compound; case; functional; remark; ΔE vs. 0.75 BaTiO3 (perovskite) + 0.25 NaNbO3 (perovskite) [meV per formula unit]
perovskite BaTiO3:Na,Nb (2 Na_Ba + 2 Nb_Ti per 8 f.u.); single SQS, relaxed to zero stress; DFT-PBEsol; not checked against measurements; 55.7